formula	system	theory	remark	¹⁷O NMR quadrupolar coupling parameter C_Q [MHz]	quadrupolar asymmetry
amorphous InGaZnO4 of low density (5.24 g/cm³)	O atom (neighbours Ga at 2.05 Å (which has 5 O), In at 2.16 Å (5 O), In at 2.21 Å (4 O), In at 2.23 Å (5 O); 2.44 Å from the defect) at an O vacancy (charge 0; the missing O was bonded to 2 In and 1 Ga; nearest metals In at 2.4 Å, In at 2.5 Å, Ga at 3.1 Å, Ga at 3.4 Å and In at 3.5 Å)	HSE06 on r²SCAN geometries	such values missed their lab check; a learned potential made the glass	1.13	0.58